Calculations on GaInAl2N4 (P2/m) with DFT (PBEsol) yield a calculated Eg^dir of 1.560 eV.
Calculations on trigonal TiSn2S6 (P-3m1, trigonal) with B3LYP yield a calculated Eg^dir of 1.737 eV.
Calculations on monoclinic SnGe2Si3N8 (Pm, monoclinic) (at 15 GPa) with HSE06@PBE yield a calculated Eg^dir of 4.096 eV.
Calculations on an ultrathin sheet of Pt2SSe3 (both in-plane lattice constants changed by +2.4%) with GFN1-xTB (tight binding) yield a calculated Eg^dir of 1.092 eV.
Calculations on an ultrathin sheet of AlBP2 with PBE0@PBE yield a calculated Eg^dir of 3.139 eV.
Calculations on double perovskite Ba2ZnMoO6 with HSE06@PBE yield a calculated Eg^dir of 4.181 eV.
With HSE06@PBE, we obtain for monoclinic Ta3NbO10 (Pm, monoclinic) a calculated Eg^dir of 4.632 eV.
Calculations on trigonal CaBe2As2 (P-3m1, trigonal) (+2% strain applied along the [0001] axis) with GLLB-SC yield a calculated Eg^dir of 2.131 eV.
Calculations on rhombohedral YScGa2N4 (R-3m, rhombohedral) (using the YScIn2N4 cell parameters) with r2SCAN meta-GGA yield a calculated Eg^dir of 1.505 eV.
Calculations on In3GaTe4 (Pm) with SCAN yield a calculated Eg^dir of 0.436 eV.
With GFN1-xTB (tight binding), we obtain for trigonal ZrSi7C8 (P3m1, trigonal) a calculated Eg^dir of 1.065 eV.
Calculations on monoclinic GeSiO4 (P21, monoclinic) (+0.5% strain applied along the [100] axis) with r2SCAN meta-GGA yield a calculated Eg^dir of 5.198 eV.
With HSE06 hybrid DFT, we obtain for rhombohedral YAlO3 (R32, rhombohedral) a calculated Eg^dir of 6.042 eV.
Calculations on hexagonal WN2 (P-6m2, hexagonal) (+2% strain applied along the [1-100] axis) with HSE06 hybrid DFT yield a calculated Eg^dir of 1.955 eV.
Calculations on CsKCl2 (R-3m) (at 2 GPa) with PBE0@PBE yield a calculated Eg^dir of 7.414 eV.
With HSE06 hybrid DFT, we obtain for monoclinic Sc5AlN6 (C2/m, monoclinic) (+2.25% strain applied along the [100] axis) a calculated Eg^dir of 1.677 eV.
With GW (G₀W₀@PBEsol), we obtain for tetragonal ScInN2 (P-4m2, tetragonal) a calculated Eg^dir of 2.585 eV.
In experiments on BaTiO3 (tetragonal, P4mm), the smallest direct gap is 3.13 eV (single crystal, 298 K, from k^2 extrapolation, optical absorption edge). Calculations on rhombohedral BaTiO3 (R3m, rhombohedral) with HSE06 hybrid DFT yield a calculated Eg^dir of 4.537 eV.
Measurements on AlN (P63mc) find a band gap of 6.2 eV (2H, 300 K). Calculations on wurtzite AlN (P63mc) with HSE06 hybrid DFT yield a calculated Eg^dir of 5.600 eV.
With GFN1-xTB (tight binding), we obtain for hexagonal TiMoS4 (P-6m2, hexagonal) (-1.5% (0001) biaxial strain) (remark: doubtful: it relaxed to a cell whose proportions differ from the given one's by over 8%) a calculated Eg^dir of 0.450 eV.
Measurements on Ga0.75Al0.25As (alloy, F-43m) find a band gap of 1.81 eV (film, 300 K, direct, reflectivity). Calculations on Ga3AlAs4 (Amm2) with HSE06@PBE yield a calculated Eg^dir of 1.102 eV.
Calculations on trigonal Mg3SeTe2 (P3m1, trigonal) (+0.5% (0001) biaxial strain) with r²SCAN+D4 yield a calculated Eg^dir of 2.548 eV.
With DFT (PBEsol), we obtain for LaScAl2O6 (R32) a calculated Eg^dir of 3.801 eV.
Calculations on orthorhombic BaSrZr2O6 (Pmm2, orthorhombic) with HSEsol yield a calculated Eg^dir of 5.084 eV.